DFT results

iridarsenite (IrAs2), (001) surface plane, 8.5 Å thick layer; DFT-PBE; work function 4.86 eV
SnO, 2D form; DFT-PBE; lattice constant a 3.834 Å; height between the outermost atoms 2.354 Å
hexagonal CdTe(10-10) surface, 15.9 Å thick layer; RPBE+D3 (remark: doubtful: it includes the strain energy of another functional's geometry); surface energy 0.25 J/m2
In2GaP3 (space group Imm2); HSE06@PBE; calculated smallest direct gap 1.823 eV